First-principles data

Formula; Space group; Case; Method; Result
ScHf3B8; P6/mmm; spin-orbit: if heavy; the bands' velocities (r2SCAN, with PBEsol's spin-orbit correction); plasma energy ħω_p calculated with r2SCAN, including any SOC shift 4.74 eV
rhombohedral HfCa2N2; #166; -; r2SCAN+rVV10; heat of formation -1.42 eV atom⁻¹